Task: estimate the r²SCAN on r²SCAN+rVV10 geometries result for a surface O atom (bonded to H and Zr, and to Cl of the adsorbate; 0.9 Å above the adsorbate-free surface's top heavy atom) beside intact adsorbed Cl2 on ZrO2(-111) (monoclinic, hydroxylated, bridging OH at 4.5 nm⁻²) (coverage 0.75 × 10¹⁴ cm⁻²) (remark: at best metastable, as a reacted form is lower; a bond of the surface opens).
Answer: Bader charge of O (ground state) -1.01 e

Q: What does RPBE at r²SCAN's lattice give for the complex formed by P replacing Si and Sc replacing Si in 4H-SiC (4H polytype, charge 0, C1 symmetry, local vibrational mode: the only one, mostly of atoms other than the defect's P, in a phonon gap) (remark: its lab check passed, but had no case like this)?
A: The harmonic wavenumber is 679 cm-1.

Task: estimate the ωB97M-V/SMD//B3LYP-D4 result for the first intermediate in the aqueous cleavage of the Ge-Si bond of Ge(OH)2-Si on an edge of a ten-atom cage cut from silicon and capped with H, as on a (100) face, with Si elsewhere (a cluster model of SiGe) by HF2⁻ (3 further explicit waters, etchant at 1 mol/L, associative path; at this point: adduct).
Answer: Ge-Si Wiberg bond order (bond to the leaving group) 0.92, intrinsic atomic orbital charge on the central Ge 0.93 e, intrinsic atomic orbital charge on the leaving Si 0.04 e and Ge-F Wiberg bond order (new bond) 0.29

Q: What does HSE06 on r²SCAN geometries give for an O atom (bonded to 2 In, 1 Ga and 1 Zn; to 1 In, 1 Ga and 1 Zn without the defect; 2.82 Å from the defect) at interstitial H (charge -1; as a hydroxyl; nearest metals Zn at 2.3 Å, Zn at 2.3 Å, Zn at 2.5 Å, Zn at 2.6 Å and Zn at 2.8 Å) in amorphous InGaZnO_x (In/Ga/Zn molar ratio 2/1/3) (remark: such values missed their lab check; a learned potential made the glass; metals trap two of the electrons, and in HSE06 such forms are almost never as stable as charge +1; includes a lasting rearrangement of the glass)?
A: The quadrupole coupling C_Q of ¹⁷O is -4.39 MHz.

Task: estimate the r²SCAN result for interstitially incorporated Al in amorphous LaAlO3 (charge state +1, averaged over cells) (remark: a learned potential made the glass; a saddle is unconfirmed).
Answer: Bader charge of Al (at the transition state of migration) 1.85 e and strain energy of the glass (at the transition state of migration) 7.33 eV

Task: estimate the HSE06 on r²SCAN geometries result for a Zn atom (bonded to 4 O; 3.92 Å from the defect) at an O vacancy (charge 0; the missing O was bonded to 1 Ga and 3 Zn; nearest metals Zn at 1.4 Å, Ga at 1.7 Å, Zn at 2.5 Å, Zn at 2.7 Å and Zn at 2.8 Å) in a-GaZnO (Ga:Zn = 1:2) (remark: such values missed their lab check; a learned potential made the glass).
Answer: quadrupole coupling C_Q of ⁶⁷Zn 30.8 MHz

Task: estimate the RPBE ΔSCF on r²SCAN+rVV10 geometries result for an Al atom (bonded to O and 2 C, and to 2 W of the surface) of intact adsorbed AlMe2(OiPr) on uncovered (110) face of tungsten (coverage 0.88 × 10¹⁴ cm⁻²) (remark: not checked against measurements; at best metastable, as a reacted form is lower).
Answer: core-level Al 2p3/2 binding-energy shift (relative to Al bonded to O and 2 C in gaseous AlMe2(OiPr), after adding the adsorbate-free surface's work function) -1.91 eV

Q: What does rev-vdW-DF2 give for the reaction CH3OH* → CH3O* + H* on Ir(211) precovered with 1.6 (EtCp) per nm² (1.82 nm² cell) (remark: not checked against measurements)?
A: The reaction energy (each species adsorbed separately) is -0.83 eV.